DFT results

Compound	Space group	System	Functional	Result
Ti$_3$Al	I4/mmm	on the lattice of Ti3In	DFT-LDA	density of states within about 0.2 eV of the Fermi level 1.096 states/eV per atom; mean Fermi velocity 2.097 10⁵ m/s
HfIr$_3$	Pm$\bar{3}$m	+2.25% shear strain between [001] and [110]	TPSS	density of states within about 0.2 eV of the Fermi level 0.685 states/eV per atom; mean Fermi velocity 4.928 10⁵ m/s
Ga3AlN3As	P3m1	+3.6% shear strain between [1-100] and [11-20]	DFT (r2SCAN)	density of states within about 0.2 eV of the Fermi level 0.098 states/eV per atom; shear stress 2.644 GPa
Ag$_7$Pt	Fm$\bar{3}$m	on the lattice of Rh7Pt	DFT (PBEsol)	density of states within about 0.2 eV of the Fermi level 0.229 states/eV per atom